Calculated properties

With r2SCAN, we obtain for an O atom (bonded to 2 In and 1 Ga; 3.52 Å from the defect) at an O vacancy (charge +2; the missing O was bonded to 2 In and 1 Zn; nearest metals In at 1.9 Å, In at 2.3 Å, Zn at 2.4 Å, Ga at 3.4 Å and Ga at 3.5 Å) in amorphous InGaZnO4 (remark: such values missed their lab check; a learned potential made the glass; includes a lasting rearrangement of the glass) a quadrupole coupling C_Q of ¹⁷O of 4.24 MHz and a field-gradient asymmetry η of 0.52.